| crystal | symmetry | system | functional | remark | result |
|---|---|---|---|---|---|
| tetragonal intermetallic Y5RuIr4(110) slab | P4/mmm | 4.8-Å-thick slab | r2SCAN meta-GGA | - | theoretical band gap 0.00 eV |
| monoclinic magnesium zinc nitride Mg2ZnN2(100) slab | C2/m | 9.3-Å-thick slab | HSE06 hybrid DFT | - | theoretical min. direct gap 2.007 eV |
| LaGa4Al | Cmcm | - | DFT (PBEsol) | - | minimum optical phonon frequency ω_min at the Γ point (imaginary modes negative) 33.94 cm⁻¹ |
| monoclinic lead mercury sulfide Pb2HgS3(010) slab | C2/m | 14.8-Å-thick slab | HSE06 hybrid DFT | - | surface energy per unit area 0.15 J m-2 |
| tetragonal silver aluminum telluride AgAl2Te4 | P-42m | neutral N_i, 28-atom supercell | mBEEF | - | average DOS within approximately ±0.4 eV of the Fermi level 0.344 states/eV per atom |
| monoclinic In2Ga2S5Se(100) slab | C2 | 9.3-Å-thick slab | DFT (PBEsol) | doubtful: the cells may differ in a second way, such as a distortion that only some of them made, so their differences needn't come from the stated change | ionization potential (IP) 6.09 eV |
| orthorhombic intermetallic Cr3MoFe2 | Amm2 | - | MACE-MPA-0 (machine-learned potential) | - | formation energy 0.10 eV/atom |
| CaCr2Se4 | P2/m | V substituting for Cr (site 2 of 2), 1 in 8 | r2SCAN meta-GGA | - | unit-cell edge length a 6.386 angstrom; unit-cell parameter b 3.785 angstrom; c 6.972 angstrom; average distance from the impurity site to the 6 nearest atoms 2.575 angstrom; volume change per atom 0.256 % |